First-principles data

Formula & Space group & Case & Theory & Result \\
\hline
ordered HgS0.5Te0.5(110) surface & I-42d & 4.4 Å thick film & HSE06 & computed band gap 2.0 eV \\
La3Pd2Au3(010) surface & Cmcm & 10.5 Å thick film & HSE06 & computed band gap 0.0 eV \\
RbKNaCuF6 & F-43m & - & PBEsol & bulk modulus 47 GPa \\
wurtzite magnesium telluride & - & Ir_{Mg} defect, x_Ir = 6.25% & PBEsol & net spin moment of the cell 3 μB; largest spin moment on one atom 1.355 μB \\